In experiments on bulk CdTe (F-43m), the band gap is 1.56 eV (bulk). With PBE0@PBE, we obtain for the (110) surface of zinc-blende CdTe (F-43m) (7.0 Å film) a computed E_gap of 2.83 eV.